ordered Mg₀.₅Zn₀.₅Te in Pmc2₁, No. 26, -1.2% biaxial strain in the (100) plane / r2SCAN / longest center-to-vertex distance in the Mg coordination polyhedron: 2.782 Å / lattice strain Δd/d_0 of the (100) planes: 1.085 %
Mg₂ZnO₃ in Immm, No. 71, +1.6% uniaxial strain along [001] / r2SCAN / longest center-to-vertex distance in the Mg coordination polyhedron: 2.123 Å / mean transverse normal strain: -0.352 %
Mg₆SO₃Se₂ in P1, No. 1, +3% biaxial strain in the (100) plane / r2SCAN / longest center-to-vertex distance in the Mg coordination polyhedron: 2.272 Å / lattice strain Δd/d_0 of the (100) planes: -2.055 %
Mg₂Cd₂STe₃ in Cm, No. 8, at 1 GPa / r2SCAN / longest center-to-vertex distance in the Mg coordination polyhedron: 2.830 Å / change in cell volume: -2.216 %
MgAl₂O₄ in Cmcm, No. 63 / r2SCAN / longest center-to-vertex distance in the Mg coordination polyhedron: 2.198 Å
Ca₂MgPAs in Cmc2₁, No. 36, +2.4% biaxial strain in the (010) plane / r2SCAN / longest center-to-vertex distance in the Mg coordination polyhedron: 2.740 Å / lattice strain Δd/d_0 of the (010) planes: -1.598 %
Mg₂SiO₄ in Cmc2₁, No. 36, -1.2% biaxial strain in the (001) plane / r2SCAN / longest center-to-vertex distance in the Mg coordination polyhedron: 2.115 Å / lattice strain Δd/d_0 of the (001) planes: 0.680 %
Ba₂Mg₂SeS₃ in Pmm2, No. 25, +2% uniaxial strain along [001] / r2SCAN / longest center-to-vertex distance in the Mg coordination polyhedron: 2.640 Å / mean transverse normal strain: -0.461 %